* gas-phase reaction SbMe3 + NH3 → SbMe2(NH2) + CH4: PBE0-D3(BJ) imaginary frequency of the transition state (absolute value) 834 cm⁻¹, R_TS(N-H) for bond breaking 1.138 Å, R_TS(Sb-C) for bond breaking 2.726 Å, interatomic distance between carbon and hydrogen in the transition state, for the bond that forms 1.631 Å, interatomic distance between antimony and nitrogen in the transition state, for the bond that forms 2.205 Å
* gas-phase reaction Al(CH3CH(CH3)O)(N(CH3)2)2 → AlH(CH3CH(CH3)O)(N(CH3)2) + CH3NCH2: PBE0-D3(BJ) imaginary frequency of the transition state (magnitude) 536 cm⁻¹, r(C···H) of the scissile bond in the transition structure 1.774 Å, r(Al···N) of the scissile bond in the transition structure 1.966 Å, Al-H separation at the saddle point for the nascent bond 1.717 Å
* the gas-phase reaction AlH(CH3)F → Al(CH2)F + H2: PBE0-D3(BJ) imaginary frequency of the transition state (magnitude) 576 cm⁻¹, r(C···H) of the scissile bond in the transition structure 1.854 Å, r(Al···H) of the scissile bond in the transition structure 1.822 Å, H···H distance in the TS, forming bond 0.886 Å
* the gas-phase reaction SbH2(NHtBu) → SbH + tBuNH2: PBE0-D3(BJ) imaginary frequency of the transition state (absolute value) 1483 cm⁻¹, R_TS(Sb-H) for bond breaking 1.821 Å, R_TS(Sb-N) for bond breaking 2.190 Å, interatomic distance between nitrogen and hydrogen in the transition state, for the bond that forms 1.457 Å
* gas-phase reaction SiCl3OCH(CH2N(CH3)2)(CH3) → CH3N(CH3)CH2CHCH2 + SiCl3OH: PBE0-D3(BJ) imaginary frequency of the transition state (magnitude) 1265 cm⁻¹, r(C···H) of the scissile bond in the transition structure 1.248 Å, r(C···O) of the scissile bond in the transition structure 2.184 Å, O-H separation at the saddle point for the nascent bond 1.463 Å
* the gas-phase reaction V(NtBu)(OtBu)3 → V(NtBu)(OH)(OtBu)2 + Me2C=CH2: PBE0-D3(BJ) imaginary frequency of the transition state (absolute value) 811 cm⁻¹, R_TS(C-H) for bond breaking 1.186 Å, R_TS(O-C) for bond breaking 2.460 Å, interatomic distance between oxygen and hydrogen in the transition state, for the bond that forms 1.570 Å
* gas-phase reaction GaMe2(NEt2) → GaMe2(NHEt) + C2H4: PBE0-D3(BJ) imaginary frequency of the transition state (absolute value) 1044 cm⁻¹, R_TS(C-H) for bond breaking 1.678 Å, R_TS(N-C) for bond breaking 1.528 Å, interatomic distance between nitrogen and hydrogen in the transition state, for the bond that forms 1.159 Å
* gas-phase reaction VMe4 + H2O → VMe3(OH) + CH4: PBE0-D3(BJ) imaginary frequency of the transition state (absolute value) 1127 cm⁻¹, R_TS(O-H) for bond breaking 1.171 Å, R_TS(V-C) for bond breaking 2.242 Å, interatomic distance between carbon and hydrogen in the transition state, for the bond that forms 1.428 Å, interatomic distance between vanadium and oxygen in the transition state, for the bond that forms 2.026 Å
* the gas-phase reaction ZnBr2 + H2O → ZnBr(OH) + HBr: ωB97M-V imaginary frequency of the transition state (absolute value) 232 cm⁻¹, R_TS(O-H) for bond breaking 1.603 Å, R_TS(Zn-Br) for bond breaking 2.792 Å, interatomic distance between bromine and hydrogen in the transition state, for the bond that forms 1.493 Å, interatomic distance between zinc and oxygen in the transition state, for the bond that forms 1.819 Å
* gas-phase reaction Ti(OMe)4 + H2O → Ti(OH)(OMe)3 + MeOH: PBE0-D3(BJ) imaginary frequency of the transition state (absolute value) 811 cm⁻¹, R_TS(O-H) for bond breaking 1.231 Å, R_TS(Ti-O) for bond breaking 2.065 Å, interatomic distance between oxygen and hydrogen in the transition state, for the bond that forms 1.165 Å, interatomic distance between titanium and oxygen in the transition state, for the bond that forms 2.075 Å
* gas-phase reaction SiCl3(OiPr) → SiCl3(OH) + propene: PBE0-D3(BJ) imaginary frequency of the transition state (absolute value) 1151 cm⁻¹, R_TS(C-H) for bond breaking 1.225 Å, R_TS(O-C) for bond breaking 2.222 Å, interatomic distance between oxygen and hydrogen in the transition state, for the bond that forms 1.506 Å
* gas-phase reaction TeF2 + NH3 → TeF(NH2) + HF: PBE0-D3(BJ) imaginary frequency of the transition state (absolute value) 385 cm⁻¹, R_TS(N-H) for bond breaking 1.353 Å, R_TS(Te-F) for bond breaking 2.413 Å, interatomic distance between fluorine and hydrogen in the transition state, for the bond that forms 1.066 Å, interatomic distance between tellurium and nitrogen in the transition state, for the bond that forms 2.142 Å
* the gas-phase reaction SiH3(NEtMe) → SiH2 + HNEtMe: PBE0-D3(BJ) imaginary frequency of the transition state (absolute value) 1542 cm⁻¹, R_TS(Si-H) for bond breaking 1.602 Å, R_TS(Si-N) for bond breaking 1.879 Å, interatomic distance between nitrogen and hydrogen in the transition state, for the bond that forms 1.404 Å
* gas-phase reaction SbH2(OMe) → SbH + MeOH: PBE0-D3(BJ) imaginary frequency of the transition state (absolute value) 1496 cm⁻¹, R_TS(Sb-H) for bond breaking 1.815 Å, R_TS(Sb-O) for bond breaking 2.171 Å, interatomic distance between oxygen and hydrogen in the transition state, for the bond that forms 1.355 Å
* the gas-phase reaction Sn(hmds)2 + HF → SnF(hmds) + SiMe3(NHSiMe3), hmds: bis(trimethylsilyl)amido: PBE0-D3(BJ) imaginary frequency of the transition state (absolute value) 175 cm⁻¹, R_TS(F-H) for bond breaking 1.043 Å, R_TS(Sn-N) for bond breaking 2.226 Å, interatomic distance between nitrogen and hydrogen in the transition state, for the bond that forms 1.448 Å, interatomic distance between tin and fluorine in the transition state, for the bond that forms 2.579 Å
* the gas-phase reaction Co(EtCp)2 + HF → Co(EtCp)F + EtCpH: PBE0-D3(BJ) (remark: a ground state's spin is unsure) imaginary frequency of the transition state (absolute value) 839 cm⁻¹, R_TS(F-H) for bond breaking 1.164 Å, R_TS(Co-C) for bond breaking 3.128 Å, interatomic distance between carbon and hydrogen in the transition state, for the bond that forms 1.388 Å, interatomic distance between cobalt and fluorine in the transition state, for the bond that forms 1.918 Å
* gas-phase reaction MoO2F2 + NH3 → MoO2F(NH2) + HF: PBE0-D3(BJ) imaginary frequency of the transition state (absolute value) 205 cm⁻¹, R_TS(N-H) for bond breaking 1.450 Å, R_TS(Mo-F) for bond breaking 2.392 Å, interatomic distance between fluorine and hydrogen in the transition state, for the bond that forms 1.028 Å, interatomic distance between molybdenum and nitrogen in the transition state, for the bond that forms 2.057 Å
* gas-phase reaction AlMe2(OEt) → AlHMe2 + MeCHO: PBE0-D3(BJ) imaginary frequency of the transition state (absolute value) 182 cm⁻¹, R_TS(C-H) for bond breaking 2.219 Å, R_TS(Al-O) for bond breaking 1.995 Å, interatomic distance between aluminum and hydrogen in the transition state, for the bond that forms 1.653 Å
* gas-phase reaction WEt5 → WHEt4 + C2H4: PBE0-D3(BJ) imaginary frequency of the transition state (absolute value) 160 cm⁻¹, R_TS(C-H) for bond breaking 1.996 Å, R_TS(W-C) for bond breaking 2.493 Å, interatomic distance between tungsten and hydrogen in the transition state, for the bond that forms 1.684 Å
* the gas-phase reaction SiMe3(NEt2) + HF → SiMe3F + HNEt2: PBE0-D3(BJ) imaginary frequency of the transition state (absolute value) 237 cm⁻¹, R_TS(F-H) for bond breaking 1.404 Å, R_TS(Si-N) for bond breaking 1.886 Å, interatomic distance between nitrogen and hydrogen in the transition state, for the bond that forms 1.091 Å, interatomic distance between silicon and fluorine in the transition state, for the bond that forms 2.276 Å
* the gas-phase reaction Al(N(CH3)2)2(Me-amd) → Al(CH3NC(CH2)NCH3)(N(CH3)2) + HN(CH3)2, Me-amd: N,N'-dimethylacetamidinate: PBE0-D3(BJ) imaginary frequency of the transition state (magnitude) 1427 cm⁻¹, r(C···H) of the scissile bond in the transition structure 1.476 Å, r(Al···N) of the scissile bond in the transition structure 1.929 Å, N-H separation at the saddle point for the nascent bond 1.39 Å
* gas-phase reaction Al(CH3CH(CH2)CH3)2Cl → AlH(CH3CH(CH2)CH3)Cl + CH3C(CH2)CH3: PBE0-D3(BJ) imaginary frequency of the transition state (magnitude) 631 cm⁻¹, r(C···H) of the scissile bond in the transition structure 1.731 Å, r(Al···C) of the scissile bond in the transition structure 2.078 Å, Al-H separation at the saddle point for the nascent bond 1.661 Å
* gas-phase reaction Y(iPr-amd)3 + H2O → Y(OH)(iPr-amd)2 + HiPr-amd, iPr-amd: N,N'-diisopropylacetamidinato: PBE0-D3(BJ) imaginary frequency of the transition state (absolute value) 130 cm⁻¹, R_TS(O-H) for bond breaking 1.096 Å, R_TS(Y-N) for bond breaking 2.894 Å, interatomic distance between nitrogen and hydrogen in the transition state, for the bond that forms 1.422 Å, interatomic distance between yttrium and oxygen in the transition state, for the bond that forms 2.344 Å
* gas-phase reaction Si(nPr)(OMe)3 + NH3 → Si(nPr)(NH2)(OMe)2 + MeOH: PBE0-D3(BJ) imaginary frequency of the transition state (absolute value) 949 cm⁻¹, R_TS(N-H) for bond breaking 1.209 Å, R_TS(Si-O) for bond breaking 2.116 Å, interatomic distance between oxygen and hydrogen in the transition state, for the bond that forms 1.257 Å, interatomic distance between silicon and nitrogen in the transition state, for the bond that forms 1.853 Å
* gas-phase reaction TiCp2Me2 + HF → TiCp2MeF + CH4: PBE0-D3(BJ) imaginary frequency of the transition state (absolute value) 514 cm⁻¹, R_TS(F-H) for bond breaking 1.098 Å, R_TS(Ti-C) for bond breaking 2.387 Å, interatomic distance between carbon and hydrogen in the transition state, for the bond that forms 1.425 Å, interatomic distance between titanium and fluorine in the transition state, for the bond that forms 2.480 Å
* gas-phase reaction AlCl3 + H2O → AlCl2(OH) + HCl: ωB97M-V imaginary frequency of the transition state (absolute value) 384 cm⁻¹, R_TS(O-H) for bond breaking 1.550 Å, R_TS(Al-Cl) for bond breaking 2.433 Å, interatomic distance between chlorine and hydrogen in the transition state, for the bond that forms 1.381 Å, interatomic distance between aluminum and oxygen in the transition state, for the bond that forms 1.753 Å
* the gas-phase reaction BiH2(NEt2) → BiH3 + EtN=CHMe: PBE0-D3(BJ) imaginary frequency of the transition state (absolute value) 837 cm⁻¹, R_TS(C-H) for bond breaking 2.004 Å, R_TS(Bi-N) for bond breaking 2.289 Å, interatomic distance between bismuth and hydrogen in the transition state, for the bond that forms 2.207 Å
* the gas-phase reaction SiBr2(CH3)2 → SiBr(CH2)(CH3) + HBr: PBE0-D3(BJ) imaginary frequency of the transition state (magnitude) 429 cm⁻¹, r(C···H) of the scissile bond in the transition structure 1.503 Å, r(Si···Br) of the scissile bond in the transition structure 3.557 Å, Br-H separation at the saddle point for the nascent bond 1.649 Å
* gas-phase reaction AlMe3 + NH3 → AlMe2(NH2) + CH4: PBE0-D3(BJ) imaginary frequency of the transition state (absolute value) 1417 cm⁻¹, R_TS(N-H) for bond breaking 1.333 Å, R_TS(Al-C) for bond breaking 2.182 Å, interatomic distance between carbon and hydrogen in the transition state, for the bond that forms 1.427 Å, interatomic distance between aluminum and nitrogen in the transition state, for the bond that forms 1.920 Å
* gas-phase reaction SiF3(O2CH) → SiHF3 + CO2: PBE0-D3(BJ) imaginary frequency of the transition state (absolute value) 509 cm⁻¹, R_TS(C-H) for bond breaking 1.469 Å, R_TS(Si-O) for bond breaking 1.923 Å, interatomic distance between silicon and hydrogen in the transition state, for the bond that forms 1.625 Å
* gas-phase reaction AsH2(OSiMe3) → AsH + SiMe3(OH): PBE0-D3(BJ) imaginary frequency of the transition state (absolute value) 1545 cm⁻¹, R_TS(As-H) for bond breaking 1.662 Å, R_TS(As-O) for bond breaking 2.014 Å, interatomic distance between oxygen and hydrogen in the transition state, for the bond that forms 1.256 Å
* the gas-phase reaction SnMe3(iPr) → SnHMe3 + propene: PBE0-D3(BJ) imaginary frequency of the transition state (absolute value) 881 cm⁻¹, R_TS(C-H) for bond breaking 1.771 Å, R_TS(Sn-C) for bond breaking 2.490 Å, interatomic distance between tin and hydrogen in the transition state, for the bond that forms 1.965 Å